Calculated properties

M08-HX predicts that tetragonal InAlAsBi [P-4m2, tetragonal] has a computed minimum direct band gap of 1.988 eV. AM05 predicts that trigonal VCrC [P3m1, trigonal] has a N(E) within ~0.2 eV of EF of 0.546 states/eV per atom and a mean magnitude of the group velocity on the Fermi surface of 3.580 10⁵ m/s. TM gives tetragonal WPd3 [I4/mmm, tetragonal] a N(E) within ~0.2 eV of EF of 0.656 states/eV per atom and a mean magnitude of the group velocity on the Fermi surface of 3.866 10⁵ m/s. r2SCAN+D3(BJ) gives BaCu2O4 [I41/a] a volume of 13 A^3/atom. B1WC predicts that rhombohedral Mg3N2 [R-3c, rhombohedral] has a computed band gap of 2.3 eV. Experimentally, Mg3N2 (anti-bixbyite, Ia-3) has a band gap of 2.8 eV. rVV10 gives trigonal HfTi2S6 [P-31m, trigonal] (remark: without LO-TO splitting) a top zone-centre optical mode of 332 cm⁻¹. PET-OMat-S (machine-learned potential) predicts that triclinic NaAg2BiBr4Cl2 [P1, triclinic] has an isotropic shear modulus μ (Hill approximation) of 5.01 GPa, a Young's modulus (Voigt–Reuss–Hill average) of 13.38 GPa, a maximum zone-centre vibrational frequency of the computational cell of 209.2 cm⁻¹, an energy of mixing ΔE_mix (reference states: NaAg2BiBr6 and NaAg2BiCl6, both in space group R3) of -1.291 meV atom⁻¹, a Voigt-Reuss-Hill Poisson ratio ν_VRH of 0.335 and a longitudinal sound velocity vl (polycrystalline) of 2.094 km s⁻¹. PET-OMat-S (machine-learned potential) gives tetragonal AgInGeTe4 [I-4, tetragonal] an elastic tensor component C44 of 15.70 GPa, a maximum zone-centre vibrational frequency of the computational cell of 216.4 cm⁻¹, a Voigt-Reuss-Hill Poisson ratio ν_VRH of 0.287, a longitudinal sound velocity vl (polycrystalline) of 2.549 km s⁻¹, a transverse elastic wave velocity in the polycrystal of 1.392 km s⁻¹ and a θD^el of 140.4 K.